First-principles data

PBEsol predicts that wurtzite GaN doped with 16.7% B on the cation sites (ε = 0% (biaxial), (0001) film, Ga40B8N48 SQS supercell, collective wurtzite-to-wurtzite inversion via the layered-hexagonal geometry) has a half the switched polarization along c of 142.2 μC/cm².
r2SCAN predicts that wurtzite AlN:Sc with 50% cation substitution and Sc columns running along the c axis (Al24Sc24N48 cell at zero stress, uniform ferroelectric switching through the h-BN-like structure) has a half the switched polarization along c of 91.6 μC/cm².
r2SCAN predicts that wurtzite AlN with Sc on 41.7% of the cation sites ((0001) film at +1% biaxial strain, one quasi-random Al28Sc20N48 cell, uniform polarization reversal through the layered hexagonal structure) has a half the switched polarization along c of 96.0 μC/cm².
LDA gives wurtzite Al0.75Sc0.25N with Ga on 8.33% of the cation sites ((0001) film at -1% biaxial strain, one quasi-random Al32Sc12Ga4N48 cell, uniform polarization reversal through the layered hexagonal structure) a half the switched polarization along c of 124.8 μC/cm².
LDA predicts that wurtzite Al0.75Sc0.25N doped with 16.7% Gd on the cation sites (fully relaxed, one Al28Sc12Gd8N48 SQS, uniform switching through the layered hexagonal (P6_3/mmc) structure) has a half the switched polarization along c of 101.3 μC/cm².
LDA gives polar orthorhombic (Pca21) HfO2 with Y on 6.25% of the cation sites and compensating vacancies on 1.56% of the O sites (stress-free, one quasi-random Hf30Y2O63 cell, uniform polarization reversal through the tetragonal structure) (remark: the tetragonal structure is distorted) a half the switched polarization along c of 51.7 μC/cm².
r2SCAN gives wurtzite Ga0.75Sc0.25N doped with 8.33% B on the cation sites (fully relaxed, one Ga32Sc12B4N48 SQS, uniform switching through the layered hexagonal (P6_3/mmc) structure) a half the switched polarization along c of 126.2 μC/cm².
r2SCAN+rVV10 gives wurtzite AlN with B on 8.33% of the cation sites ((0001) film at -1% biaxial strain, one quasi-random Al44B4N48 cell, uniform polarization reversal through the layered hexagonal structure) a half the switched polarization along c of 143.5 μC/cm², a mean anion shift relative to the cation sublattice of 1.193 angstrom and an effective charge per anion over the polarisation reversal path of -2.95 e.
PBEsol predicts that layer-ordered wurtzite AlN with Sc on 33.3% of cation sites, filling one basal plane after the next adjacent one (Al32Sc16N48 cell at zero stress, uniform ferroelectric switching through the h-BN-like structure) has a half the switched polarization along c of 117.6 μC/cm².
PBEsol predicts that wurtzite ZnO doped with 16.7% Mg on the cation sites (ε = -3% (biaxial), (0001) film, Zn40Mg8O48 SQS supercell, collective wurtzite-to-wurtzite inversion via the layered-hexagonal geometry) has a half the switched polarization along c of 97.4 μC/cm².
LDA gives wurtzite AlN with Y on 25% of the cation sites, with the dopants filling whole columns along c (stress-free, Al36Y12N48 cell, uniform polarization reversal through the layered hexagonal structure) a half the switched polarization along c of 112.9 μC/cm².
LDA predicts that wurtzite GaN doped with 16.7% Y on the cation sites (ε = -2% (biaxial), (0001) film, Ga40Y8N48 SQS supercell, collective wurtzite-to-wurtzite inversion via the layered-hexagonal geometry) has a half the switched polarization along c of 132.7 μC/cm².
PBEsol gives wurtzite GaN doped with 41.7% Sc on the cation sites (ε = +1% (biaxial), (0001) film, Ga28Sc20N48 SQS supercell, collective wurtzite-to-wurtzite inversion via the layered-hexagonal geometry) a half the switched polarization along c of 105.4 μC/cm².
LDA predicts that wurtzite GaN doped with 25% Gd on the cation sites (fully relaxed, one Ga36Gd12N48 SQS, uniform switching through the layered hexagonal (P6_3/mmc) structure) has a half the switched polarization along c of 115.8 μC/cm².
LDA predicts that wurtzite GaN doped with 8.33% B on the cation sites (ε = -2% (biaxial), (0001) film, Ga44B4N48 SQS supercell, collective wurtzite-to-wurtzite inversion via the layered-hexagonal geometry) has a half the switched polarization along c of 149.4 μC/cm².
PBEsol predicts that wurtzite Al0.75Sc0.25N doped with 16.7% Y on the cation sites (ε = +1% (biaxial), (0001) film, Al28Sc12Y8N48 SQS supercell, collective wurtzite-to-wurtzite inversion via the layered-hexagonal geometry) has a half the switched polarization along c of 89.9 μC/cm².